First-principles data

Calculations on the (100) surface of Mg2CdZnSe4 (space group I-42m) (11.8 Å film) with WC (remark: doubtful: it includes the strain energy of another functional's geometry) yield a surface energy of 1.1 J/m2.